With PBEsol on HSE06 geometries, we obtain for a complex of a Ca dopant on an Al site and the H interstitial in α-Al₂O₃ (R-3c) (charge -1, spin 1/2, about C1 symmetry, nucleus: O with 3 Al at 1.84 to 1.92 Å, 1 H at 2.00 Å and 1 Ca at 2.29 Å, 2.0 Å from the atom with the most spin) (remark: this charge is never the stable one) an isotropic part of the ¹⁷O hyperfine tensor of -48.0 MHz, a ¹⁷O anisotropic HFCC A_aniso (A∥ = A_iso + 2A_aniso) of -13.8 MHz, an oxygen-17 quadrupole coupling constant (QCC) of 3.01 MHz and an atomic spin population (Voronoi partitioning) of 0.081 electrons.

With HSE06, we obtain for a Mn dopant on a Si site in Si₂N₂O (Cmc2₁) (charge +1, spin 1, about C1 symmetry, nucleus: O with 1 Si at 1.66 Å and 1 Mn at 1.68 Å, 1.68 Å from the atom with the most spin) an isotropic part of the ¹⁷O hyperfine tensor of -1.73 MHz, a ¹⁷O anisotropic HFCC A_aniso (A∥ = A_iso + 2A_aniso) of 4.19 MHz, an oxygen-17 quadrupole coupling constant (QCC) of -4.88 MHz, a η_Q of 0.14, an atomic spin population (Voronoi partitioning) of 0.013 electrons and an integrated p spin density inside the atomic PAW sphere of -0.003 electrons.

Calculations on C on O's site next to Li on Ga's site in β-Ga2O3 (C2/m) (charge +1, spin 1/2, on the Ga site with 6 O at a mean 2.00 Å and the O site with 4 Ga at a mean 2.01 Å, about Cs symmetry, nucleus: O with 3 Ga at 1.83 to 1.88 Å, 2.62 Å from the atom with the most spin) with HSE06 (remark: this charge is never the stable one) yield an isotropic part of the ¹⁷O hyperfine tensor of -29.7 MHz, a ¹⁷O anisotropic HFCC A_aniso (A∥ = A_iso + 2A_aniso) of -6.17 MHz, an oxygen-17 quadrupole coupling constant (QCC) of 5.38 MHz, a η_Q of 0.08, an atomic spin population (Voronoi partitioning) of 0.035 electrons and a PAW-sphere s spin population of the atom of 0.003 electrons.

With PBEsol on HSE06 geometries, we obtain for a complex of an Al dopant on a Si site and an Y dopant on a Hf site in hafnon (HfSiO₄) (charge -1, spin 1/2, about Cs symmetry, nucleus: O with 1 Al at 1.79 Å, 1 Hf at 2.26 Å and 1 Y at 2.28 Å, with the most spin) an isotropic part of the ¹⁷O hyperfine tensor of -18.1 MHz, a ¹⁷O anisotropic HFCC A_aniso (A∥ = A_iso + 2A_aniso) of -79.9 MHz, an oxygen-17 quadrupole coupling constant (QCC) of -8.71 MHz and an atomic spin population (Voronoi partitioning) of 0.550 electrons.

With DD-PBE0 on HSE06 geometries, we obtain for Sb on Hf's site in HfZrO4 (Pc) (polar orthorhombic phase, Hf and Zr in alternate (001) planes, charge 0, spin 1/2, about C1 symmetry, nucleus: O with 2 Zr at 2.16 to 2.27 Å, 1 Sb at 2.17 Å and 1 Hf at 2.25 Å, 2.17 Å from the atom with the most spin) (remark: this charge is never the stable one) an isotropic part of the ¹⁷O hyperfine tensor of -77.1 MHz, a ¹⁷O anisotropic HFCC A_aniso (A∥ = A_iso + 2A_aniso) of -18.5 MHz, an oxygen-17 quadrupole coupling constant (QCC) of -2.47 MHz and an atomic spin population (Voronoi partitioning) of 0.117 electrons.

Calculations on a complex of the H interstitial and the H interstitial in alpha-quartz GeO₂ (charge +1, spin 1/2, about C1 symmetry, nucleus: O with 2 Ge at 1.75 to 1.79 Å, 1.79 Å from the atom with the most spin) with r2SCAN on HSE06 geometries (remark: this charge is never the stable one; in a test radical the isotropic part was over 25% off the all-electron value) yield an isotropic part of the ¹⁷O hyperfine tensor of -68.1 MHz and a ¹⁷O anisotropic HFCC A_aniso (A∥ = A_iso + 2A_aniso) of -33.0 MHz.

Calculations on a complex of an O vacancy defect and the H interstitial in A-La₂O₃ (charge -3, spin 1, on the O site with 4 La at a mean 2.39 Å, about C3v symmetry, nucleus: O with 4 La at 2.30 to 2.50 Å, 2.5 Å from the atom with the most spin, mean of 3 alike) with DD-PBE0 on HSE06 geometries (remark: not fully relaxed) yield an isotropic part of the ¹⁷O hyperfine tensor of -1.62 MHz, a ¹⁷O anisotropic HFCC A_aniso (A∥ = A_iso + 2A_aniso) of -1.46 MHz, an oxygen-17 quadrupole coupling constant (QCC) of -1.40 MHz and an atomic spin population (Voronoi partitioning) of 0.107 electrons.

With HSE06, we obtain for a complex of an Al dopant on a Zr site and a Ge dopant on a Zr site in baddeleyite (ZrO₂) (charge 0, spin 1/2, about C1 symmetry, nucleus: O with 4 Zr at 2.13 to 2.29 Å, 2.83 Å from the atom with the most spin) (remark: a lower, rearranged state exists) an isotropic part of the ¹⁷O hyperfine tensor of -3.51 MHz, a ¹⁷O anisotropic HFCC A_aniso (A∥ = A_iso + 2A_aniso) of -2.83 MHz, an oxygen-17 quadrupole coupling constant (QCC) of 0.66 MHz, a η_Q of 0.87, an atomic spin population (Voronoi partitioning) of 0.014 electrons and a PAW-sphere s spin population of the atom of 0.001 electrons.

Calculations on a complex of a Sr dopant on a Hf site and a Ti dopant on a Hf site in m-HfO₂ (charge -1, spin 1/2, about C1 symmetry, nucleus: O with 3 Hf at 2.05 to 2.12 Å, 2.68 Å from the atom with the most spin) with PBEsol on HSE06 geometries (remark: this charge is never the stable one) yield an isotropic part of the ¹⁷O hyperfine tensor of -4.07 MHz, a ¹⁷O anisotropic HFCC A_aniso (A∥ = A_iso + 2A_aniso) of -5.69 MHz and an atomic spin population (Voronoi partitioning) of 0.035 electrons.

Calculations on a Pd dopant on a Mg site in MgO (Fm-3m) (charge +1, spin 1/2, about D4h symmetry, nucleus: O with 1 Pd at 2.05 Å and 5 Mg at 2.12 to 2.19 Å, 2.05 Å from the atom with the most spin, mean of 4 alike) with DD-PBE0 on HSE06 geometries yield an isotropic part of the ¹⁷O hyperfine tensor of -12.8 MHz, a ¹⁷O anisotropic HFCC A_aniso (A∥ = A_iso + 2A_aniso) of -3.76 MHz, an oxygen-17 quadrupole coupling constant (QCC) of -5.94 MHz and an atomic spin population (Voronoi partitioning) of 0.016 electrons.

Calculations on a complex of a Ca dopant on an Y site and a Si dopant on an Y site in bixbyite Y₂O₃ (charge -1, spin 1/2, on the Y site with 6 O at a mean 2.28 Å and the Y site with 6 O at a mean 2.28 Å, about C1 symmetry, nucleus: O with 4 Y at 2.21 to 2.30 Å, 4.18 Å from the atom with the most spin) with HSE06 (remark: this charge is never the stable one) yield an isotropic part of the ¹⁷O hyperfine tensor of -14.2 MHz, a ¹⁷O anisotropic HFCC A_aniso (A∥ = A_iso + 2A_aniso) of -2.67 MHz, an atomic spin population (Voronoi partitioning) of 0.060 electrons, a PAW-sphere s spin population of the atom of 0.002 electrons and an integrated p spin density inside the atomic PAW sphere of 0.010 electrons.

Calculations on a Bi dopant on an In site in bixbyite In₂O₃ (charge +1, spin 1/2, on the In site with 6 O at a mean 2.19 Å, about C2 symmetry, nucleus: O with 1 Bi at 2.17 Å and 3 In at 2.21 to 2.26 Å, 2.17 Å from the atom with the most spin, mean of 2 alike) with DD-PBE0 on HSE06 geometries yield an isotropic part of the ¹⁷O hyperfine tensor of -63.4 MHz, a ¹⁷O anisotropic HFCC A_aniso (A∥ = A_iso + 2A_aniso) of -23.0 MHz, an oxygen-17 quadrupole coupling constant (QCC) of -2.88 MHz and an atomic spin population (Voronoi partitioning) of 0.135 electrons.

Calculations on a complex of a La dopant on a Zr site and an O vacancy defect in zircon (ZrSiO₄) (charge +2, spin 1/2, about C1 symmetry, nucleus: O with 1 Si at 1.65 Å and 2 Zr at 2.19 to 2.29 Å, 2.29 Å from the atom with the most spin) with PBEsol on HSE06 geometries (remark: the defect's images may have set the spin's place) yield an isotropic part of the ¹⁷O hyperfine tensor of -31.0 MHz, a ¹⁷O anisotropic HFCC A_aniso (A∥ = A_iso + 2A_aniso) of -45.1 MHz, an oxygen-17 quadrupole coupling constant (QCC) of 3.18 MHz and an atomic spin population (Voronoi partitioning) of 0.284 electrons.

With r2SCAN on HSE06 geometries, we obtain for a complex of an Ag dopant on a Zn site and a Li dopant on a Zn site in wurtzite ZnO (charge -1, spin 1/2, about Cs symmetry, nucleus: O with 3 Zn at 1.93 to 1.97 Å and 1 Ag at 2.09 Å, 2.09 Å from the atom with the most spin) (remark: in a test radical the isotropic part was over 25% off the all-electron value) an isotropic part of the ¹⁷O hyperfine tensor of -20.2 MHz and a ¹⁷O anisotropic HFCC A_aniso (A∥ = A_iso + 2A_aniso) of -18.8 MHz.

With DD-PBE0 on HSE06 geometries, we obtain for a Tc dopant on a Ti site in tetragonal SrTiO₃ (charge +1, spin 1, about C1 symmetry, nucleus: O with 1 Tc at 1.93 Å, 1 Ti at 2.04 Å and 2 Sr at 2.69 Å, 1.93 Å from the atom with the most spin) (remark: some of the distortion may be the host's own) an isotropic part of the ¹⁷O hyperfine tensor of -0.64 MHz, a ¹⁷O anisotropic HFCC A_aniso (A∥ = A_iso + 2A_aniso) of -6.19 MHz, an oxygen-17 quadrupole coupling constant (QCC) of -2.31 MHz and an atomic spin population (Voronoi partitioning) of 0.062 electrons.

With HSE06, we obtain for a Co dopant on a Ti site in anatase TiO₂ (I4₁/amd) (charge +1, spin 1, about Cs symmetry, nucleus: O with 1 Co at 1.77 Å and 2 Ti at 2.01 Å, 1.77 Å from the atom with the most spin) (remark: a lower, rearranged state exists) an isotropic part of the ¹⁷O hyperfine tensor of -6.72 MHz, a ¹⁷O anisotropic HFCC A_aniso (A∥ = A_iso + 2A_aniso) of -14.7 MHz, an oxygen-17 quadrupole coupling constant (QCC) of -5.05 MHz, a η_Q of 0.06, an atomic spin population (Voronoi partitioning) of 0.126 electrons and a PAW-sphere s spin population of the atom of 0.002 electrons.

With r2SCAN on HSE06 geometries, we obtain for C on Si's site next to interstitial Na in alpha-quartz SiO2 (P3221) (charge 0, spin 1/2, about C1 symmetry, nucleus: O with 1 C at 1.37 Å, 1 Si at 1.65 Å and 1 Na at 2.77 Å, 1.37 Å from the atom with the most spin) (remark: in a test radical the isotropic part was over 25% off the all-electron value) an isotropic part of the ¹⁷O hyperfine tensor of -13.5 MHz and a ¹⁷O anisotropic HFCC A_aniso (A∥ = A_iso + 2A_aniso) of -16.4 MHz.